Q: What does PET-OMAD-S (machine-learned potential) give for the Hf3RhPd2Al3 (10-10) surface (P-62m) (6.2 Å thick layer)?
A: The surface energy is 2.00 J/m2.

Task: estimate the GGA-PBEsol result for the Mn2ZnC (11-20) surface (R3m) (4.2 Å thick layer).
Answer: net moment 1.04 μB/atom

Task: estimate the r²SCAN result for V12AlSn3 (Fm-3).
Answer: density of states within about 0.4 eV of the Fermi level 1.202 states/eV per atom and energy of mixing from V3Sn and V3Al in the Pm-3n structure -6.280 meV/atom

Task: estimate the r²SCAN result for the Ti2Si (11-20) surface (P63/mmc) (8.8 Å thick layer).
Answer: surface energy 1.99 J/m2

Task: estimate the r²SCAN result for a V_Ca⁰ center (site 2 of 2) in SrCa2YSe4 (P2/m) (simulation box of 32 atoms).
Answer: density of states within about 0.4 eV of the Fermi level 0.204 states/eV per atom

Q: What does GGA-PBEsol give for Rb4GaI5 (I4)?
A: The volume is 45.6 Å³/atom.

Task: estimate the PET-OMat-S (machine-learned potential) result for FeNi4Pt4 (I4/mmm).
Answer: energy of formation -0.15 eV/atom

Task: estimate the PET-MAD-S 1.6 (machine-learned potential) result for a neutral Se-on-Pb antisite (next to 4 Se and 2 Te) in Pb4Se3Te (Cmmm) (32-atom cell, from the pure elements).
Answer: defect formation energy 2.12 eV

Task: estimate the DFT-LDA result for Cu11SbAs4Se16 (P1).
Answer: density of states within about 0.4 eV of the Fermi level 0.463 states/eV per atom

Task: estimate the DFT-LDA result for a neutral Hg-on-Cd antisite (site 2 of 4) in MgCd4HgS6 (Cm) (36-atom cell).
Answer: computed widest gap near the Fermi level 0.732 eV and computed gap between filled and empty levels 0.732 eV

Q: What does TM give for BaLaAgS3 (Cmcm)?
A: The computed widest gap near the Fermi level is 1.853 eV and the computed gap between filled and empty levels is 1.853 eV.

Q: What does r2SCAN+SOC give for a Pt_Au center in CaY2Au2CuIn3 (Cm) (1 out of 6)?
A: The density of states within about 0.4 eV of the Fermi level is 0.444 states/eV per atom.